{"formula": "alpha-quartz SiO2", "sg": "P3221", "case": "Au on Si's site, charge -2, spin 1/2, about C1 symmetry, nucleus: O with 2 Si at 1.59 to 1.64 Å, 4.73 Å from the atom with the most spin", "xc": "DFT-HSE06", "net p spin on the atom (in its PAW sphere) [electrons]": 0.004}
{"formula": "monoclinic HfO2", "sg": "P21/c", "case": "Ru on Hf's site, charge +2, spin 1, about C1 symmetry, nucleus: O with 1 Ru at 2.11 Å, 3 Hf at 2.21 to 2.29 Å and 2 O at 2.38 to 2.39 Å, 2.11 Å from the atom with the most spin", "xc": "DFT-HSE06", "net p spin on the atom (in its PAW sphere) [electrons]": -0.045}
{"formula": "α-alumina", "case": "Al-site vacancy complexed with a Ge-for-Al substitution, charge -1, spin 1/2, about C1 symmetry, nucleus: O with 3 Al at 1.77 to 1.84 Å, 2.7 Å from the atom with the most spin", "xc": "DFT-HSE06", "net p spin on the atom (in its PAW sphere) [electrons]": 0.022}
{"formula": "InGaZnO4 (IGZO)", "sg": "P2/m, No. 10", "case": "Zn-site vacancy complexed with a N-for-O substitution, Ga and Zn ordered in rows, charge -2, spin 1/2, on the O site with 2 Ga and 2 Zn at a mean 2.03 Å, about Cs symmetry, nucleus: O with 1 Zn at 2.13 Å and 3 In at 2.14 Å, 2.9 Å from the atom with the most spin", "xc": "DFT-HSE06", "net p spin on the atom (in its PAW sphere) [electrons]": 0.012}